## gaseous NiCl2(tmeda)⁻, doublet, rearranged, anion of: dichloro(tetramethylethylenediamine)nickel
ωB97X-D3(BJ) results
shortest Ni-Cl distance: 2.233 Å
shortest Ni-N distance: 2.140 Å